Simulation summary

Task: estimate the DD-RSH-CAM result for Bi incorporated on the S sublattice (BiS) in ordered ZnSe0.25S0.75 (space group P-43m) (chemically ordered alloy) (remark: this method missed its lab check on levels).
Answer: ZPL (h⁺ capture at q = -1) 2.04 eV, E_rel (h⁺ capture at q = -1) 0.45 eV, mean phonon energy ħω for hole capture at q = -1 25 meV, lower bound on the Huang–Rhys factor S for hole capture in charge state -1 18.3, classical activation barrier to radiationless hole capture at a centre of charge -1 1.40 eV and free-to-bound emission peak (radiative hole capture, initial q = -1) 1.59 eV

Task: estimate the harmonic transition-state theory on rev-vdW-DF2 result for H2O* → OH* + H* on ethylbenzene-precovered Ru(10-15) (1.8 molecules/nm²) (1.69 nm² cell, PhEt: ethylbenzene) (remark: this method missed its lab check on clean surfaces' barriers).
Answer: log10 of the forward rate coefficient in s⁻¹ at 200 °C 7.5, log10 of the forward rate coefficient in s⁻¹ at 300 °C 8.4, log10 of the forward rate coefficient in s⁻¹ at 400 °C 9.1 and log10(k_rev/s⁻¹) at 300 °C, per site at unit coverages 0.3